Relaxed structures from a DFT study of these cases:
- bis(hexafluoroacetylacetonato)copper adsorbed on a full inhibitor layer of aniline (bound by aniline → C6H6N* + ½ H2; 1.9 per nm²) on bare Ru(0001)
- the reaction Cu(hfac)2 → Cu(hfac)* + hfac* (Cu(hfac)2 = bis(hexafluoroacetylacetonato)copper) at a full inhibitor layer of aniline (bound by aniline → C6H6N* + ½ H2; 1.9 per nm²) on bare Ru(0001)
- bis(hexafluoroacetylacetonato)copper adsorbed on a full inhibitor layer of aniline (bound by aniline → C6H6N* + ½ H2; 1.9 per nm²), less one molecule per cell, on bare Ru(0001)
- the reaction Cu(hfac)2 → Cu(hfac)* + hfac* (Cu(hfac)2 = bis(hexafluoroacetylacetonato)copper) at a full inhibitor layer of aniline (bound by aniline → C6H6N* + ½ H2; 1.9 per nm²), less one molecule per cell, on bare Ru(0001)

They can include metastable forms and reference structures, such as a clean host or a free molecule. Learned potentials proposed many of the starting structures, and made any amorphous part.

A slab (C28CuF12H20N3O4Ru100), relaxed in r2SCAN+rVV10 with the first 50 atoms held:
168
Lattice="13.485 0 0 -6.7425 11.6784 0 0 0 25" pbc="T T F"
Ru 0 1.557 6
Ru 2.697 1.557 6
Ru 5.394 1.557 6
Ru 8.091 1.557 6
Ru 10.788 1.557 6
Ru -1.349 3.893 6
Ru 1.348 3.893 6
Ru 4.045 3.893 6
Ru 6.742 3.893 6
Ru 9.439 3.893 6
Ru -2.697 6.229 6
Ru 0 6.229 6
Ru 2.697 6.229 6
Ru 5.394 6.229 6
Ru 8.091 6.229 6
Ru -4.046 8.564 6
Ru -1.349 8.564 6
Ru 1.348 8.564 6
Ru 4.045 8.564 6
Ru 6.742 8.564 6
Ru -5.394 10.9 6
Ru -2.697 10.9 6
Ru 0 10.9 6
Ru 2.697 10.9 6
Ru 5.394 10.9 6
Ru 1.348 0.779 8.126
Ru 4.045 0.779 8.126
Ru 6.742 0.779 8.126
Ru 9.439 0.779 8.126
Ru 12.136 0.779 8.126
Ru 0 3.114 8.126
Ru 2.697 3.114 8.126
Ru 5.394 3.114 8.126
Ru 8.091 3.114 8.126
Ru 10.788 3.114 8.126
Ru -1.349 5.45 8.126
Ru 1.348 5.45 8.126
Ru 4.045 5.45 8.126
Ru 6.742 5.45 8.126
Ru 9.439 5.45 8.126
Ru -2.697 7.786 8.126
Ru 0 7.786 8.126
Ru 2.697 7.786 8.126
Ru 5.394 7.786 8.126
Ru 8.091 7.786 8.126
Ru -4.046 10.121 8.126
Ru -1.349 10.121 8.126
Ru 1.348 10.121 8.126
Ru 4.045 10.121 8.126
Ru 6.742 10.121 8.126
Ru 2.688 1.564 10.236
Ru -1.342 3.896 10.223
Ru 1.353 3.902 10.247
Ru 9.436 3.898 10.244
Ru 5.397 6.224 10.228
Ru -1.348 8.551 10.236
Ru 4.041 8.569 10.248
Ru 6.75 8.563 10.242
Ru -2.699 10.904 10.216
Ru 0.007 10.906 10.243
Ru -0.002 1.555 10.257
Ru 5.4 1.557 10.258
Ru 8.111 1.559 10.268
Ru 10.797 1.551 10.267
Ru 4.058 3.891 10.252
Ru 6.747 3.88 10.265
Ru -2.708 6.231 10.262
Ru 0.009 6.215 10.263
Ru 2.703 6.229 10.262
Ru 8.079 6.23 10.28
Ru -4.044 8.561 10.262
Ru 1.353 8.566 10.253
Ru -5.388 10.906 10.255
Ru 2.703 10.915 10.268
Ru 5.398 10.903 10.256
Ru 12.179 0.731 12.301
Ru 1.353 0.776 12.3
Ru 4.029 0.816 12.3
Ru 6.765 0.754 12.325
Ru 0.044 3.088 12.336
Ru 2.71 3.123 12.276
Ru 5.424 3.107 12.316
Ru 8.086 3.106 12.309
Ru 10.804 3.125 12.289
Ru 4.056 5.432 12.336
Ru 6.761 5.42 12.345
Ru 9.439 5.447 12.301
Ru -1.364 5.501 12.334
Ru -2.693 7.786 12.289
Ru 0.031 7.807 12.271
Ru 2.676 7.832 12.301
Ru 5.381 7.838 12.311
Ru -4.054 10.112 12.339
Ru -1.335 10.08 12.288
Ru 1.377 10.075 12.276
Ru 4.052 10.148 12.285
Ru 6.726 10.156 12.281
Ru 9.462 0.757 12.382
Ru 1.373 5.481 12.355
Ru 8.101 7.79 12.351
C 2.844 0.112 14.409
N 6.56 0.405 14.375
C 4.146 0.713 14.417
C -1.051 2.611 14.413
C 11.148 3.247 14.407
C -2.415 4.673 14.414
C 0.059 4.831 14.449
C 4.266 7.118 14.388
C 6.747 7.065 14.436
C 5.514 7.824 14.442
C -2.909 9.54 14.441
C -1.577 10.099 14.438
C -1.441 11.531 14.381
C 0.15 3.38 14.47
C 5.429 4.965 14.512
C -1.237 5.478 14.49
N 1.217 5.534 14.484
C 6.697 5.622 14.501
C 4.207 5.687 14.492
N 7.932 7.737 14.471
C -4.064 10.37 14.503
O 9.322 0.847 14.602
H 3.365 7.681 14.65
H 1.999 0.737 14.708
H 12.475 1.561 14.709
H 10.295 2.695 14.746
H 10.114 5.112 14.704
H 1.032 6.507 14.731
H 4.276 1.709 14.817
Cu 7.12 2.169 14.761
H 8.664 7.098 14.786
H -3.02 8.502 14.753
H 5.551 8.831 14.844
H 0.507 11.441 14.763
H 1.055 2.97 14.906
H 5.397 3.93 14.852
H 7.546 5.107 14.937
H 3.3 5.235 14.875
H -1.288 6.477 14.913
H -0.765 9.532 14.883
H -4.99 9.946 14.868
F 2.972 10.015 15.507
O 8.393 3.355 15.581
C 9.65 0.691 15.808
F 4.863 11.046 15.764
C 3.56 11.028 16.164
F 3.333 3.04 16.406
O 6.039 2.368 16.528
C 8.948 2.898 16.631
C 9.528 1.648 16.824
O 0.51 11.262 16.917
C 5.173 1.754 17.204
F 9.664 5.023 17.339
F -0.243 8.773 17.26
C -0.613 11.134 17.404
F 3.55 10.75 17.463
C 5.125 0.432 17.629
C 3.966 2.65 17.555
F -2.289 9.397 17.588
H 9.877 1.392 17.812
C 8.992 3.927 17.765
C -1.001 9.7 17.867
F 7.763 4.322 18.104
H 4.238 0.114 18.156
F 4.363 3.767 18.167
F 3.036 2.064 18.319
F 9.608 3.479 18.863
F -0.836 9.559 19.191

A slab (C28CuF12H20N3O4Ru100), relaxed in r2SCAN+rVV10 with the first 50 atoms held:
168
Lattice="13.485 0 0 -6.7425 11.6784 0 0 0 25" pbc="T T F"
Ru 0 1.557 6
Ru 2.697 1.557 6
Ru 5.394 1.557 6
Ru 8.091 1.557 6
Ru 10.788 1.557 6
Ru -1.349 3.893 6
Ru 1.348 3.893 6
Ru 4.045 3.893 6
Ru 6.742 3.893 6
Ru 9.439 3.893 6
Ru -2.697 6.229 6
Ru 0 6.229 6
Ru 2.697 6.229 6
Ru 5.394 6.229 6
Ru 8.091 6.229 6
Ru -4.046 8.564 6
Ru -1.349 8.564 6
Ru 1.348 8.564 6
Ru 4.045 8.564 6
Ru 6.742 8.564 6
Ru -5.394 10.9 6
Ru -2.697 10.9 6
Ru 0 10.9 6
Ru 2.697 10.9 6
Ru 5.394 10.9 6
Ru 1.348 0.779 8.126
Ru 4.045 0.779 8.126
Ru 6.742 0.779 8.126
Ru 9.439 0.779 8.126
Ru 12.136 0.779 8.126
Ru 0 3.114 8.126
Ru 2.697 3.114 8.126
Ru 5.394 3.114 8.126
Ru 8.091 3.114 8.126
Ru 10.788 3.114 8.126
Ru -1.349 5.45 8.126
Ru 1.348 5.45 8.126
Ru 4.045 5.45 8.126
Ru 6.742 5.45 8.126
Ru 9.439 5.45 8.126
Ru -2.697 7.786 8.126
Ru 0 7.786 8.126
Ru 2.697 7.786 8.126
Ru 5.394 7.786 8.126
Ru 8.091 7.786 8.126
Ru -4.046 10.121 8.126
Ru -1.349 10.121 8.126
Ru 1.348 10.121 8.126
Ru 4.045 10.121 8.126
Ru 6.742 10.121 8.126
Ru 2.688 1.564 10.236
Ru -1.343 3.895 10.223
Ru 1.352 3.902 10.248
Ru 9.436 3.896 10.247
Ru 5.397 6.224 10.227
Ru -1.348 8.551 10.235
Ru 4.041 8.568 10.248
Ru 6.75 8.563 10.244
Ru -2.7 10.903 10.216
Ru 0.007 10.905 10.242
Ru 10.796 1.55 10.264
Ru -0.003 1.554 10.258
Ru 5.4 1.556 10.256
Ru 8.11 1.557 10.268
Ru 4.059 3.891 10.254
Ru 6.747 3.88 10.265
Ru -2.707 6.23 10.262
Ru 0.008 6.215 10.263
Ru 2.704 6.228 10.262
Ru 8.079 6.23 10.28
Ru -4.044 8.561 10.262
Ru 1.353 8.566 10.254
Ru -5.388 10.904 10.255
Ru 2.703 10.914 10.266
Ru 5.398 10.902 10.257
Ru 12.177 0.732 12.3
Ru 1.351 0.776 12.302
Ru 4.027 0.818 12.297
Ru 6.764 0.752 12.321
Ru 0.044 3.089 12.334
Ru 2.708 3.123 12.275
Ru 5.424 3.107 12.315
Ru 8.088 3.103 12.31
Ru 10.806 3.124 12.284
Ru 4.057 5.432 12.334
Ru 6.762 5.419 12.341
Ru 9.44 5.449 12.301
Ru -1.365 5.501 12.335
Ru -2.693 7.788 12.288
Ru 0.031 7.807 12.272
Ru 2.676 7.831 12.299
Ru 5.381 7.836 12.31
Ru -4.052 10.111 12.341
Ru -1.337 10.083 12.285
Ru 1.378 10.075 12.276
Ru 4.052 10.146 12.286
Ru 6.726 10.156 12.283
Ru 9.462 0.757 12.381
Ru 1.373 5.481 12.354
Ru 8.1 7.791 12.351
C 2.838 0.125 14.406
N 6.555 0.412 14.373
C 4.142 0.725 14.416
C -1.072 2.621 14.419
C 11.135 3.267 14.404
C -2.415 4.694 14.415
C 0.059 4.829 14.45
C 4.265 7.097 14.397
C 6.746 7.059 14.436
C 5.509 7.81 14.444
C -1.587 10.109 14.434
C -1.447 11.541 14.38
C 0.135 3.378 14.471
C 5.441 4.951 14.513
C -1.231 5.487 14.493
N 1.223 5.523 14.482
C 6.705 5.615 14.5
C 4.214 5.666 14.495
N 7.928 7.736 14.471
C -2.92 9.553 14.451
C -4.071 10.383 14.507
O 9.328 0.851 14.611
H 1.993 0.75 14.704
H 12.445 1.571 14.713
H 10.27 2.722 14.724
H 10.117 5.142 14.7
H 1.047 6.496 14.735
H 3.361 7.652 14.659
H 4.272 1.72 14.819
Cu 7.145 2.142 14.816
H 5.416 3.914 14.848
H 8.663 7.101 14.786
H -3.031 8.517 14.769
H 5.54 8.817 14.845
H 0.501 11.439 14.753
H 1.038 2.958 14.903
H 7.559 5.105 14.929
H 3.308 5.206 14.87
H -1.271 6.49 14.908
H -0.772 9.538 14.868
H -5.001 9.962 14.868
F 3.072 10.028 15.465
O 8.388 3.352 15.621
C 9.688 0.697 15.808
F 4.932 11.096 15.778
C 3.623 11.043 16.151
F 3.423 3.038 16.478
O 6.072 2.304 16.587
C 8.982 2.898 16.652
C 9.58 1.654 16.827
O 0.596 11.221 16.875
F -0.103 8.705 17.127
C 5.208 1.647 17.224
F 9.721 5.02 17.344
F 3.595 10.742 17.445
C -0.522 11.048 17.361
C 5.186 0.309 17.602
C 3.984 2.506 17.603
F -2.145 9.262 17.58
H 9.959 1.402 17.806
C 9.053 3.927 17.784
C -0.854 9.594 17.8
F 7.832 4.327 18.146
H -2.442 11.629 18.106
F 3.008 1.841 18.236
F 4.349 3.535 18.372
F 9.688 3.477 18.871
F -0.614 9.421 19.108

A slab (C28CuF12H20N3O4Ru100), relaxed in r2SCAN+rVV10 with the first 50 atoms held:
168
Lattice="13.485 0 0 -6.7425 11.6784 0 0 0 25" pbc="T T F"
Ru 0 1.557 6
Ru 2.697 1.557 6
Ru 5.394 1.557 6
Ru 8.091 1.557 6
Ru 10.788 1.557 6
Ru -1.349 3.893 6
Ru 1.348 3.893 6
Ru 4.045 3.893 6
Ru 6.742 3.893 6
Ru 9.439 3.893 6
Ru -2.697 6.229 6
Ru 0 6.229 6
Ru 2.697 6.229 6
Ru 5.394 6.229 6
Ru 8.091 6.229 6
Ru -4.046 8.564 6
Ru -1.349 8.564 6
Ru 1.348 8.564 6
Ru 4.045 8.564 6
Ru 6.742 8.564 6
Ru -5.394 10.9 6
Ru -2.697 10.9 6
Ru 0 10.9 6
Ru 2.697 10.9 6
Ru 5.394 10.9 6
Ru 1.348 0.779 8.126
Ru 4.045 0.779 8.126
Ru 6.742 0.779 8.126
Ru 9.439 0.779 8.126
Ru 12.136 0.779 8.126
Ru 0 3.114 8.126
Ru 2.697 3.114 8.126
Ru 5.394 3.114 8.126
Ru 8.091 3.114 8.126
Ru 10.788 3.114 8.126
Ru -1.349 5.45 8.126
Ru 1.348 5.45 8.126
Ru 4.045 5.45 8.126
Ru 6.742 5.45 8.126
Ru 9.439 5.45 8.126
Ru -2.697 7.786 8.126
Ru 0 7.786 8.126
Ru 2.697 7.786 8.126
Ru 5.394 7.786 8.126
Ru 8.091 7.786 8.126
Ru -4.046 10.121 8.126
Ru -1.349 10.121 8.126
Ru 1.348 10.121 8.126
Ru 4.045 10.121 8.126
Ru 6.742 10.121 8.126
Ru -0.006 1.559 10.246
Ru 2.685 1.565 10.242
Ru -1.344 3.898 10.219
Ru 1.347 3.907 10.244
Ru 4.058 3.893 10.246
Ru 6.751 3.879 10.247
Ru 9.442 3.897 10.244
Ru 5.4 6.224 10.224
Ru -1.344 8.559 10.238
Ru 4.038 8.567 10.24
Ru 6.753 8.559 10.246
Ru -5.384 10.905 10.249
Ru -2.693 10.898 10.218
Ru 5.404 1.549 10.252
Ru 8.106 1.541 10.272
Ru 10.79 1.549 10.267
Ru -2.704 6.238 10.254
Ru 0.007 6.224 10.264
Ru 2.699 6.234 10.268
Ru 8.085 6.234 10.27
Ru -4.043 8.562 10.258
Ru 1.348 8.573 10.27
Ru 0.011 10.904 10.281
Ru 2.696 10.912 10.279
Ru 5.394 10.897 10.266
Ru 12.161 0.724 12.304
Ru 1.341 0.785 12.301
Ru 4.018 0.836 12.29
Ru 6.736 0.807 12.342
Ru 0.027 3.101 12.294
Ru 2.698 3.128 12.264
Ru 5.41 3.114 12.286
Ru 8.122 3.103 12.27
Ru 10.798 3.125 12.293
Ru 4.058 5.437 12.325
Ru 6.791 5.38 12.339
Ru -1.373 5.511 12.347
Ru 1.368 5.456 12.343
Ru 9.46 5.458 12.287
Ru -2.686 7.8 12.281
Ru 0.011 7.795 12.277
Ru 2.688 7.794 12.286
Ru 5.406 7.794 12.297
Ru -4.057 10.123 12.318
Ru -1.343 10.106 12.321
Ru 1.398 10.082 12.347
Ru 4.101 10.137 12.305
Ru 6.725 10.142 12.283
Ru 9.452 0.76 12.402
Ru 8.104 7.784 12.356
C 2.783 0.111 14.32
C 5.267 0.14 14.406
C 4.013 0.853 14.411
N 6.427 0.862 14.434
C -1.382 2.713 14.395
C -0.077 3.317 14.419
C 10.909 3.487 14.417
C 5.668 4.634 14.419
C 0.023 4.765 14.425
C -2.461 4.92 14.395
C 4.325 6.688 14.418
C 6.819 6.842 14.433
C 5.524 7.487 14.407
O 1.624 9.471 14.389
Cu 5.443 10.946 14.423
N 1.26 5.331 14.462
C 4.377 5.267 14.478
C 6.881 5.398 14.493
C -1.187 5.559 14.488
N 7.927 7.639 14.481
C -2.747 9.666 14.472
C -3.991 10.36 14.464
C -1.492 10.364 14.457
H 1.858 0.643 14.569
O 9.458 0.818 14.604
H 12.027 1.677 14.705
H 5.742 3.574 14.684
H 10.147 5.497 14.691
H 3.411 7.181 14.735
H 7.18 0.276 14.78
H 4.005 1.854 14.831
H 10.004 3.045 14.797
H 1.191 6.295 14.785
H 8.729 7.091 14.789
H -2.744 8.623 14.787
H -4.88 9.864 14.838
H 0.733 2.774 14.891
H 3.518 4.727 14.859
H 7.778 4.927 14.885
H -1.115 6.566 14.876
H 5.474 8.461 14.866
H -0.631 9.871 14.88
C 1.609 9.766 15.622
O 0.011 0.278 15.652
C 9.155 0.468 15.774
F 0.039 8.022 15.994
O 4.791 9.976 16.047
C 1.906 10.946 16.284
F 8.733 2.693 16.504
F 2.092 7.617 16.528
C 1.164 8.591 16.507
C 9.388 1.561 16.839
F 1.739 1.88 16.821
C -6.468 11.671 16.843
F 10.699 1.861 16.928
C 5.36 9.926 17.17
H 1.762 10.921 17.351
F -4.172 11.656 17.44
C 1.463 0.745 17.477
F 4.777 7.656 17.484
C 6.405 10.71 17.647
F 0.884 8.922 17.765
F 8.979 1.226 18.068
C 4.797 8.844 18.105
F 3.536 9.144 18.46
H 6.765 10.557 18.652
F 1.233 1.058 18.758
F 5.508 8.701 19.232

A slab (C28CuF12H20N3O4Ru100), relaxed in r2SCAN+rVV10 with the first 50 atoms held:
168
Lattice="13.485 0 0 -6.7425 11.6784 0 0 0 25" pbc="T T F"
Ru 0 1.557 6
Ru 2.697 1.557 6
Ru 5.394 1.557 6
Ru 8.091 1.557 6
Ru 10.788 1.557 6
Ru -1.349 3.893 6
Ru 1.348 3.893 6
Ru 4.045 3.893 6
Ru 6.742 3.893 6
Ru 9.439 3.893 6
Ru -2.697 6.229 6
Ru 0 6.229 6
Ru 2.697 6.229 6
Ru 5.394 6.229 6
Ru 8.091 6.229 6
Ru -4.046 8.564 6
Ru -1.349 8.564 6
Ru 1.348 8.564 6
Ru 4.045 8.564 6
Ru 6.742 8.564 6
Ru -5.394 10.9 6
Ru -2.697 10.9 6
Ru 0 10.9 6
Ru 2.697 10.9 6
Ru 5.394 10.9 6
Ru 1.348 0.779 8.126
Ru 4.045 0.779 8.126
Ru 6.742 0.779 8.126
Ru 9.439 0.779 8.126
Ru 12.136 0.779 8.126
Ru 0 3.114 8.126
Ru 2.697 3.114 8.126
Ru 5.394 3.114 8.126
Ru 8.091 3.114 8.126
Ru 10.788 3.114 8.126
Ru -1.349 5.45 8.126
Ru 1.348 5.45 8.126
Ru 4.045 5.45 8.126
Ru 6.742 5.45 8.126
Ru 9.439 5.45 8.126
Ru -2.697 7.786 8.126
Ru 0 7.786 8.126
Ru 2.697 7.786 8.126
Ru 5.394 7.786 8.126
Ru 8.091 7.786 8.126
Ru -4.046 10.121 8.126
Ru -1.349 10.121 8.126
Ru 1.348 10.121 8.126
Ru 4.045 10.121 8.126
Ru 6.742 10.121 8.126
Ru -0.007 1.559 10.245
Ru 2.685 1.564 10.242
Ru -1.344 3.898 10.219
Ru 1.347 3.907 10.243
Ru 4.058 3.893 10.246
Ru 6.75 3.878 10.247
Ru 9.442 3.896 10.244
Ru 5.399 6.225 10.223
Ru -1.344 8.558 10.238
Ru 4.038 8.567 10.239
Ru 6.752 8.558 10.246
Ru -5.384 10.904 10.25
Ru -2.695 10.897 10.219
Ru 5.403 1.548 10.252
Ru 8.105 1.54 10.272
Ru 10.789 1.549 10.265
Ru -2.705 6.238 10.252
Ru 0.006 6.224 10.264
Ru 2.699 6.233 10.266
Ru 8.084 6.234 10.269
Ru -4.044 8.563 10.258
Ru 1.347 8.572 10.27
Ru 0.01 10.904 10.281
Ru 2.696 10.912 10.28
Ru 5.393 10.897 10.265
Ru 12.159 0.724 12.303
Ru 1.339 0.786 12.301
Ru 4.016 0.834 12.29
Ru 6.735 0.804 12.343
Ru 0.025 3.104 12.292
Ru 2.697 3.127 12.264
Ru 5.409 3.113 12.287
Ru 8.122 3.103 12.269
Ru 10.8 3.128 12.294
Ru 4.058 5.436 12.323
Ru 6.79 5.379 12.337
Ru -1.375 5.515 12.349
Ru 1.367 5.456 12.343
Ru 9.46 5.457 12.285
Ru -2.687 7.802 12.28
Ru 0.013 7.794 12.278
Ru 2.688 7.793 12.286
Ru 5.405 7.793 12.298
Ru -4.059 10.122 12.322
Ru -1.344 10.105 12.318
Ru 1.399 10.083 12.347
Ru 4.102 10.137 12.305
Ru 6.724 10.141 12.283
Ru 9.452 0.761 12.401
Ru 8.102 7.783 12.355
C 2.772 0.099 14.333
C 5.258 0.122 14.405
C 4.005 0.837 14.412
N 6.42 0.841 14.435
C -1.411 2.737 14.4
C -0.098 3.323 14.418
C 10.892 3.522 14.417
C 5.668 4.624 14.416
C 0.018 4.769 14.426
C -2.463 4.954 14.397
C 4.325 6.678 14.419
C 6.818 6.831 14.432
C 5.523 7.476 14.407
O 1.619 9.486 14.394
Cu 5.443 10.952 14.421
N 1.26 5.325 14.462
C 4.376 5.257 14.475
C 6.88 5.388 14.49
C -1.183 5.577 14.49
N 7.926 7.629 14.479
C -2.761 9.651 14.469
C -4.003 10.349 14.473
C -1.503 10.346 14.454
H 1.849 0.63 14.588
O 9.45 0.842 14.6
H 11.985 1.703 14.707
H 5.741 3.564 14.68
H 10.152 5.541 14.697
H 3.411 7.172 14.734
H 7.171 0.25 14.776
H 4.001 1.839 14.829
H 9.978 3.088 14.787
H 1.2 6.288 14.789
H 8.727 7.079 14.787
H -2.76 8.606 14.78
H -4.896 9.85 14.833
H 0.709 2.772 14.887
H 3.516 4.715 14.851
H 7.778 4.915 14.88
H -1.097 6.585 14.873
H 5.476 8.449 14.87
H -0.642 9.849 14.874
C 1.629 9.778 15.626
O -0.084 0.371 15.652
C 9.154 0.489 15.771
F 0.082 8.017 16.011
O 4.837 9.947 16.038
C 1.933 10.958 16.286
F 8.69 2.714 16.479
F 2.142 7.64 16.542
C 1.201 8.601 16.518
C 9.359 1.594 16.831
C 0.045 0.238 16.893
F 1.971 1.638 16.852
F 10.663 1.915 16.933
C 5.339 9.994 17.191
H 1.802 10.932 17.355
F 4.847 7.705 17.533
C 0.868 1.35 17.566
F 0.13 2.471 17.631
C 6.246 10.92 17.701
F 0.921 8.936 17.775
F 8.939 1.261 18.056
C 4.831 8.898 18.141
F 3.564 9.155 18.513
H 6.522 10.872 18.742
F 1.257 1.041 18.807
F 5.564 8.797 19.259

A slab (C22CuF12H14N2O4Ru100), relaxed in r2SCAN+rVV10 with the first 50 atoms held:
155
Lattice="13.485 0 0 -6.7425 11.6784 0 0 0 27.5" pbc="T T F"
Ru 0 1.557 6
Ru 2.697 1.557 6
Ru 5.394 1.557 6
Ru 8.091 1.557 6
Ru 10.788 1.557 6
Ru -1.349 3.893 6
Ru 1.348 3.893 6
Ru 4.045 3.893 6
Ru 6.742 3.893 6
Ru 9.439 3.893 6
Ru -2.697 6.229 6
Ru 0 6.229 6
Ru 2.697 6.229 6
Ru 5.394 6.229 6
Ru 8.091 6.229 6
Ru -4.046 8.564 6
Ru -1.349 8.564 6
Ru 1.348 8.564 6
Ru 4.045 8.564 6
Ru 6.742 8.564 6
Ru -5.394 10.9 6
Ru -2.697 10.9 6
Ru 0 10.9 6
Ru 2.697 10.9 6
Ru 5.394 10.9 6
Ru 1.348 0.779 8.126
Ru 4.045 0.779 8.126
Ru 6.742 0.779 8.126
Ru 9.439 0.779 8.126
Ru 12.136 0.779 8.126
Ru 0 3.114 8.126
Ru 2.697 3.114 8.126
Ru 5.394 3.114 8.126
Ru 8.091 3.114 8.126
Ru 10.788 3.114 8.126
Ru -1.349 5.45 8.126
Ru 1.348 5.45 8.126
Ru 4.045 5.45 8.126
Ru 6.742 5.45 8.126
Ru 9.439 5.45 8.126
Ru -2.697 7.786 8.126
Ru 0 7.786 8.126
Ru 2.697 7.786 8.126
Ru 5.394 7.786 8.126
Ru 8.091 7.786 8.126
Ru -4.046 10.121 8.126
Ru -1.349 10.121 8.126
Ru 1.348 10.121 8.126
Ru 4.045 10.121 8.126
Ru 6.742 10.121 8.126
Ru -0.016 1.557 10.244
Ru 10.8 1.553 10.243
Ru -1.349 3.909 10.209
Ru 1.357 3.901 10.235
Ru 9.436 3.897 10.246
Ru 0.013 6.231 10.249
Ru 5.389 6.228 10.23
Ru -1.348 8.558 10.245
Ru 4.043 8.555 10.239
Ru -5.382 10.914 10.249
Ru -2.695 10.896 10.231
Ru 2.686 10.916 10.244
Ru 5.392 1.544 10.263
Ru 8.099 1.545 10.268
Ru 2.689 1.551 10.259
Ru 4.058 3.894 10.267
Ru 6.735 3.878 10.255
Ru -2.702 6.236 10.255
Ru 2.7 6.234 10.253
Ru 8.084 6.236 10.266
Ru -4.05 8.565 10.263
Ru 1.352 8.569 10.251
Ru 6.747 8.554 10.257
Ru -0.004 10.899 10.257
Ru 5.398 10.904 10.254
Ru 1.27 0.809 12.315
Ru 4.029 0.795 12.318
Ru 6.774 0.773 12.342
Ru 9.498 0.766 12.326
Ru 2.682 3.127 12.282
Ru 5.395 3.098 12.302
Ru 8.116 3.103 12.28
Ru 0.008 3.19 12.308
Ru 10.78 3.193 12.344
Ru 4.024 5.436 12.343
Ru 6.774 5.386 12.321
Ru 9.483 5.45 12.278
Ru -1.333 5.502 12.282
Ru 1.325 5.461 12.287
Ru -2.666 7.748 12.301
Ru 0.043 7.751 12.284
Ru 2.661 7.811 12.299
Ru 5.393 7.802 12.346
Ru -4.056 10.119 12.33
Ru -1.313 10.062 12.344
Ru 1.401 10.096 12.281
Ru 4.037 10.09 12.269
Ru 6.737 10.105 12.28
Ru 8.107 7.772 12.367
Ru 12.149 0.703 12.508
O 0.06 1.14 14.121
O 10.717 1.076 14.103
C 10.809 2.441 14.306
C -0.065 2.506 14.288
N 6.619 0.733 14.444
C -1.389 3.103 14.379
C 5.56 4.664 14.408
C 6.823 6.806 14.442
C -2.437 9.455 14.421
Cu 5.338 10.469 14.35
C -1.244 11.637 14.429
C 4.211 0.63 14.459
C 4.301 5.359 14.495
C 6.811 5.363 14.472
C 4.322 6.785 14.479
C 5.558 7.513 14.481
N 7.975 7.535 14.475
C -3.716 10.113 14.488
C -1.209 10.188 14.494
C -3.734 11.535 14.5
H 5.581 3.599 14.666
H 8.756 6.932 14.738
H -2.401 8.391 14.675
H 7.433 0.217 14.78
H 2.09 0.333 14.818
H 7.688 4.85 14.848
H 3.426 7.32 14.791
H 4.209 1.622 14.894
F 8.52 2.668 14.945
F 2.223 2.811 14.92
H -1.41 4.078 14.851
H 3.441 4.845 14.906
H -4.571 9.568 14.874
H -0.31 9.71 14.874
H 5.587 8.457 15.009
C 9.802 2.903 15.332
C 0.922 3.031 15.303
F 0.815 4.352 15.514
O 3.812 10.214 15.547
F 9.887 4.225 15.591
O 6.682 10.491 15.768
F 9.958 2.259 16.5
F 0.794 2.418 16.49
C 3.94 10.19 16.797
C 6.376 10.396 16.982
F 1.726 10.966 17.11
F 2.056 8.826 17.189
C 2.592 10.02 17.512
C 5.108 10.267 17.559
F -5.101 11.461 17.641
F -5.142 9.295 17.67
C -5.876 10.399 17.9
H 5.031 10.215 18.633
F 2.679 10.081 18.844
F 7.302 10.421 19.203
